DFT results

harmonic transition-state theory on optB88-vdW//rev-vdW-DF2 run on surface reaction Si₃H₈* → SiH₃SiH₂* + SiH₃* over Si-terminated C54-phase TiSi₂(111) pre-covered by 3.7 adsorbed N(CH₃)₂ per square nanometre, simulation cell of 1.36 nm² in the surface plane (remark: the same calculation in rev-vdW-DF2 missed its lab check on clean surfaces' barriers; an adsorbed state may be short-lived; it may split as it lands; the layer rearranges into a higher form than its reference, and a lower one may exist; a lower path, on which other bonds change too, may exist) finished: 200 °C forward rate constant, log10(k/s⁻¹) = -4.6, 300 °C forward rate constant, log10(k/s⁻¹) = -2.1, 400 °C forward rate constant, log10(k/s⁻¹) = -0.4
r²SCAN+rVV10 run on bare zinc-blende ZnS(110), etch step CH2F2(g) → CH2F (on 1 S) + F (on 1 Zn) (CH2F2 breaking its C-F bond), lateral cell area of 1.22 nm² (remark: not checked against measurements) finished: adsorption energy of the reactant in the initial state, negative when bound = -0.42 eV, ΔE from the separated reactants to the product = 0.06 eV
TASK run on near-interface N_O in an a-Al₂O₃/a-InGa₃Zn₂O₈ stack, site in the amorphous Al₂O₃ film, 5.2 Å off interface 1, CN = 4 (Al) (remark: one site in one model; includes a wider rearrangement of the stack; not converged with the cell's size; the same calculation in HSE06 missed its lab check) finished: +5/+3 CTL referenced to the VBM of amorphous InGa₃Zn₂O₈ = 0.53 eV, +3/+1 CTL referenced to the VBM of amorphous InGa₃Zn₂O₈ = 0.83 eV
TASK run on H_i point defect near the interface of a-HfO₂ on a-In₂O₃, d = 0.6 Å from interface 1 into a-In₂O₃, bonding: 1 O (q = +1), 2 Hf + 1 In (q = -1) (remark: one site in one model; its depth differs with its charge; the same calculation in HSE06 missed its lab check) finished: U_eff = E(q+1) + E(q−1) − 2E(q) at q = 0 = -4.24 eV